Calculated properties

- orthorhombic LaY3Au2 [Pmc2_1, No. 26]: r²SCAN E_f -0.67 eV per atom
- rhombohedral LiIn(CO3)2 [R-3, No. 148]: r²SCAN electron effective mass in the ab plane 0.64 mₑ, electron effective mass along c 7.0 mₑ
- orthorhombic LuCuB5O10 [Ibam, No. 72]: r²SCAN elastic shear modulus 64.1 GPa, E 167 GPa, Poisson's ratio ν 0.30, crystal density 4.56 g/cm^3, bulk modulus 108 GPa, universal anisotropy 4.4
- orthorhombic EuMgF4 [Cmcm, No. 63]: r2SCAN+U average spin moment per Eu atom including induced moments 7 μB